Computed values

tetragonal FeMgCuF6 in P42nm, tetragonal; r2SCAN+U; electron density-of-states effective mass: 5.2 m_0; effective density of states at the conduction band edge at room temperature: 2.9e+20 per cm³; ΔE to next CB (same spin): 0.07 eV; hole effective mass: 12 m_0; density of states effective mass of holes: 20 m_0; valence-band effective DOS at room temperature: 2.2e+21 per cm³
orthorhombic AgLuEuTe3 in Cmcm, orthorhombic; r2SCAN+rVV10; electron density-of-states effective mass: 0.71 m_0; effective density of states at the conduction band edge at room temperature: 1.5e+19 per cm³; ΔE to next CB (same spin): 0.13 eV; ΔE from CBM to opposite-spin CBM: 0.08 eV; hole effective mass: 24 m_0; density of states effective mass of holes: 11 m_0
monoclinic C7H12O6 in P21, monoclinic; r2SCAN+rVV10; electron density-of-states effective mass: 7.1 m_0; effective density of states at the conduction band edge at room temperature: 4.8e+20 per cm³; ΔE to next CB: 0.00 eV; hole effective mass: 6.7 m_0; density of states effective mass of holes: 11 m_0; valence-band effective DOS at room temperature: 9.3e+20 per cm³
rhombohedral Pu3ScRb4S8 in R-3m, rhombohedral; r2SCAN+rVV10; electron density-of-states effective mass: 17 m_0; effective density of states at the conduction band edge at room temperature: 1.8e+21 per cm³; ΔE to next CB (same spin): 0.00 eV; ΔE from CBM to opposite-spin CBM: 0.45 eV; hole effective mass: 49 m_0; density of states effective mass of holes: 14 m_0
Co2PaUO8 in I-4m2; r2SCAN+U; electron density-of-states effective mass: 3.5 m_0; effective density of states at the conduction band edge at room temperature: 1.6e+20 per cm³; ΔE to next CB (same spin): 0.26 eV; ΔE from CBM to opposite-spin CBM: 0.48 eV; hole effective mass: 2.0 m_0; density of states effective mass of holes: 1.9 m_0
orthorhombic CsFeHPO4F2 in C2221, orthorhombic; r2SCAN+U; electron density-of-states effective mass: 40 m_0; effective density of states at the conduction band edge at room temperature: 6.3e+21 per cm³; ΔE to next CB (same spin): 0.00 eV; hole effective mass: 23 m_0; density of states effective mass of holes: 18 m_0; valence-band effective DOS at room temperature: 1.8e+21 per cm³
GdCuO3 in Pnma; r2SCAN; electron density-of-states effective mass: 2.7 m_0; effective density of states at the conduction band edge at room temperature: 1.1e+20 per cm³; ΔE to next CB (same spin): 0.20 eV; hole effective mass: 3.2 m_0; density of states effective mass of holes: 5.1 m_0; valence-band effective DOS at room temperature: 2.9e+20 per cm³
EuHBr in P4/nmm; r2SCAN; electron density-of-states effective mass: 0.42 m_0; effective density of states at the conduction band edge at room temperature: 6.8e+18 per cm³; ΔE to next CB (same spin): 0.90 eV; ΔE from CBM to opposite-spin CBM: 0.47 eV; hole effective mass: 41 m_0; density of states effective mass of holes: 36 m_0
triclinic MoSe4Br in P-1, triclinic; r2SCAN+rVV10; electron density-of-states effective mass: 1.3 m_0; effective density of states at the conduction band edge at room temperature: 3.8e+19 per cm³; ΔE to next CB: 0.43 eV; hole effective mass: 1.7 m_0; density of states effective mass of holes: 2.2 m_0; valence-band effective DOS at room temperature: 8.3e+19 per cm³
RbKGa2Cl8 in R-3; r2SCAN+rVV10; electron density-of-states effective mass: 0.58 m_0; effective density of states at the conduction band edge at room temperature: 1.1e+19 per cm³; ΔE to next CB: 0.63 eV; hole effective mass: 11 m_0; density of states effective mass of holes: 14 m_0; valence-band effective DOS at room temperature: 1.3e+21 per cm³
monoclinic HfCrCa2O6 in P21/c, monoclinic; r2SCAN+U; electron density-of-states effective mass: 4.8 m_0; effective density of states at the conduction band edge at room temperature: 2.7e+20 per cm³; ΔE to next CB (same spin): 0.00 eV; ΔE from CBM to opposite-spin CBM: 1.43 eV; hole effective mass: 5.7 m_0; density of states effective mass of holes: 8.8 m_0
cubic UMgRa2O6 in Fm-3m, cubic; r2SCAN; electron density-of-states effective mass: 33 m_0; effective density of states at the conduction band edge at room temperature: 4.7e+21 per cm³; ΔE to next CB: 0.80 eV; hole effective mass: 3.3 m_0; density of states effective mass of holes: 13 m_0; valence-band effective DOS at room temperature: 1.2e+21 per cm³
triclinic C8H5ClN2O6 in P-1, triclinic; r2SCAN+rVV10; electron density-of-states effective mass: 8.9 m_0; effective density of states at the conduction band edge at room temperature: 6.7e+20 per cm³; ΔE to next CB: 0.06 eV; hole effective mass: 13 m_0; density of states effective mass of holes: 12 m_0; valence-band effective DOS at room temperature: 1e+21 per cm³
AuAlTe2 in I-42m; r2SCAN+rVV10; electron density-of-states effective mass: 0.36 m_0; effective density of states at the conduction band edge at room temperature: 5.3e+18 per cm³; ΔE to next CB: 0.96 eV; hole effective mass: 0.45 m_0; density of states effective mass of holes: 2.1 m_0; valence-band effective DOS at room temperature: 7.5e+19 per cm³
Mg2PuOsO8 in Cmmm; r2SCAN; electron density-of-states effective mass: 2.7 m_0; effective density of states at the conduction band edge at room temperature: 1.1e+20 per cm³; ΔE to next CB (same spin): 0.27 eV; hole effective mass: 3.0 m_0; density of states effective mass of holes: 4.3 m_0; valence-band effective DOS at room temperature: 2.2e+20 per cm³
rhombohedral MnAgK3Cl6 in R-3c, rhombohedral; r2SCAN+U+rVV10; electron density-of-states effective mass: 0.48 m_0; effective density of states at the conduction band edge at room temperature: 8.3e+18 per cm³; ΔE to next CB (same spin): 0.60 eV; hole effective mass: 10 m_0; density of states effective mass of holes: 14 m_0; valence-band effective DOS at room temperature: 1.4e+21 per cm³
rhombohedral AuSrBaI in R3m, rhombohedral; r2SCAN+rVV10; electron density-of-states effective mass: 1.4 m_0; effective density of states at the conduction band edge at room temperature: 4.3e+19 per cm³; ΔE to next CB: 0.74 eV; hole effective mass: 0.22 m_0; density of states effective mass of holes: 1.3 m_0; valence-band effective DOS at room temperature: 3.8e+19 per cm³
monoclinic HgKBrF2 in P21/m, monoclinic; r2SCAN+rVV10; electron density-of-states effective mass: 0.59 m_0; effective density of states at the conduction band edge at room temperature: 1.1e+19 per cm³; ΔE to next CB: 1.60 eV; hole effective mass: 6.4 m_0; density of states effective mass of holes: 9.8 m_0; valence-band effective DOS at room temperature: 7.7e+20 per cm³
DyFeO3 in Pnma; r2SCAN+U; electron density-of-states effective mass: 3.3 m_0; effective density of states at the conduction band edge at room temperature: 1.5e+20 per cm³; ΔE to next CB (same spin): 0.01 eV; hole effective mass: 2.8 m_0; density of states effective mass of holes: 3.3 m_0; valence-band effective DOS at room temperature: 1.5e+20 per cm³
trigonal VAlKCl6 in P-31c, trigonal; r2SCAN+U+rVV10; electron density-of-states effective mass: 19 m_0; effective density of states at the conduction band edge at room temperature: 2.1e+21 per cm³; ΔE to next CB (same spin): 0.00 eV; hole effective mass: 45 m_0; density of states effective mass of holes: 21 m_0; valence-band effective DOS at room temperature: 2.3e+21 per cm³
triclinic Mn2Sb3O5I3 in P-1, triclinic; r2SCAN+U+rVV10; electron density-of-states effective mass: 2.0 m_0; effective density of states at the conduction band edge at room temperature: 6.8e+19 per cm³; ΔE to next CB (same spin): 0.15 eV; hole effective mass: 4.8 m_0; density of states effective mass of holes: 4.8 m_0; valence-band effective DOS at room temperature: 2.6e+20 per cm³
C12H24CaCl2N6O7 in C2; r2SCAN+rVV10; electron density-of-states effective mass: 8.6 m_0; effective density of states at the conduction band edge at room temperature: 6.3e+20 per cm³; ΔE to next CB: 0.00 eV; hole effective mass: 4.2 m_0; density of states effective mass of holes: 11 m_0; valence-band effective DOS at room temperature: 8.8e+20 per cm³
C16H15BrCl3NO2 in P-1; r2SCAN+rVV10; electron density-of-states effective mass: 7.6 m_0; effective density of states at the conduction band edge at room temperature: 5.3e+20 per cm³; ΔE to next CB: 0.23 eV; hole effective mass: 41 m_0; density of states effective mass of holes: 11 m_0; valence-band effective DOS at room temperature: 9.8e+20 per cm³
rhombohedral Al3LiK2F12 in R-3m, rhombohedral; r2SCAN; electron density-of-states effective mass: 0.60 m_0; effective density of states at the conduction band edge at room temperature: 1.2e+19 per cm³; ΔE to next CB: 2.76 eV; hole effective mass: 7.8 m_0; density of states effective mass of holes: 21 m_0; valence-band effective DOS at room temperature: 2.4e+21 per cm³
monoclinic Ac2NdTl3Te6 in C2/m, monoclinic; r2SCAN+rVV10; electron density-of-states effective mass: 1.5 m_0; effective density of states at the conduction band edge at room temperature: 4.5e+19 per cm³; ΔE to next CB: 0.15 eV; hole effective mass: 0.28 m_0; density of states effective mass of holes: 0.27 m_0; valence-band effective DOS at room temperature: 3.4e+18 per cm³
triclinic C16H20N10O8Zn in P-1, triclinic; r2SCAN+rVV10; electron density-of-states effective mass: 15 m_0; effective density of states at the conduction band edge at room temperature: 1.4e+21 per cm³; ΔE to next CB: 0.24 eV; hole effective mass: 5.7 m_0; density of states effective mass of holes: 9.8 m_0; valence-band effective DOS at room temperature: 7.8e+20 per cm³
Na3Sc2USe6 in C2/m; r2SCAN; electron density-of-states effective mass: 0.81 m_0; effective density of states at the conduction band edge at room temperature: 1.8e+19 per cm³; ΔE to next CB (same spin): 0.31 eV; ΔE from CBM to opposite-spin CBM: 0.17 eV; hole effective mass: 4.6 m_0; density of states effective mass of holes: 4.5 m_0
Tl2PtBr2Cl4 in I4/mmm; r2SCAN+rVV10; electron density-of-states effective mass: 0.55 m_0; effective density of states at the conduction band edge at room temperature: 1e+19 per cm³; ΔE to next CB: 1.12 eV; hole effective mass: 1.6 m_0; density of states effective mass of holes: 3.3 m_0; valence-band effective DOS at room temperature: 1.5e+20 per cm³
Ba2HfTiN4 in P4mm; r2SCAN; electron density-of-states effective mass: 1.1 m_0; effective density of states at the conduction band edge at room temperature: 2.9e+19 per cm³; ΔE to next CB: 0.55 eV; hole effective mass: 0.83 m_0; density of states effective mass of holes: 4.4 m_0; valence-band effective DOS at room temperature: 2.3e+20 per cm³
MgAl2O4 in R3m; r2SCAN; electron density-of-states effective mass: 0.59 m_0; effective density of states at the conduction band edge at room temperature: 1.1e+19 per cm³; ΔE to next CB: 0.54 eV; hole effective mass: 6.9 m_0; density of states effective mass of holes: 10 m_0; valence-band effective DOS at room temperature: 8.5e+20 per cm³
Mg30ZnCoO32 in P4/mmm; r2SCAN+U; electron density-of-states effective mass: 14 m_0; effective density of states at the conduction band edge at room temperature: 1.3e+21 per cm³; ΔE to next CB (same spin): 0.98 eV; ΔE from CBM to opposite-spin CBM: 1.03 eV; hole effective mass: 2.0 m_0; density of states effective mass of holes: 2.5 m_0
tetragonal Co2PbF8 in I-42m, tetragonal; r2SCAN+U; electron density-of-states effective mass: 7.9 m_0; effective density of states at the conduction band edge at room temperature: 5.6e+20 per cm³; ΔE to next CB (same spin): 0.17 eV; hole effective mass: 2.1 m_0; density of states effective mass of holes: 5.4 m_0; valence-band effective DOS at room temperature: 3.2e+20 per cm³